First-principles data

ordered Ba0.5Sr0.5TiO3 (space group No. 6), under biaxial strain of +1.2% in the (001) plane | DFT-PBE | largest Ba–ligand distance in the first coordination shell: 2.992 Å | relative change in the (001) interplanar spacing: -1.679 %
SnTi2Ba3O9 (space group No. 65), 5 GPa | DFT-r2SCAN | largest Ba–ligand distance in the first coordination shell: 2.875 Å | ΔV/V0: -2.694 %
Ba2ZrTiO6 (space group Amm2), -1% biaxial strain in the (100) plane | DFT-PBE | largest Ba–ligand distance in the first coordination shell: 3.079 Å | relative change in the (100) interplanar spacing: 0.648 %